Compound  Symmetry  Method  Remark  Formation energy [eV/atom]
Ga1 S3 Sc3 Se3  R3, #146  MS0  doubtful: it includes the strain energy of another functional's geometry  -1.53
Cr1 Mn1 Nb2  Fm-3m, #225  RPA@PBEsol  doubtful: it includes the strain energy of another functional's geometry  -0.07
Mo2Cu3Ni3  P-6m2  DFT-r2SCAN  -  0.23
C4 Mo1 Si2 Ti1  P3m1, #156  DFT-HSE06  -  0.11
C28H10F8Se4  P2_1/c, #14  r²SCAN+D3(BJ)  -  -0.24
Al1 Au1 S1 Te1  I2_12_12_1, #24  WC  doubtful: it includes the strain energy of another functional's geometry  -0.35
ZrC12  Fm-3m  r²SCAN+rVV10+SOC  -  2.21
Co3 Mo1 W1  Cc, #9  PET-OMat-S (machine-learned potential)  -  0.09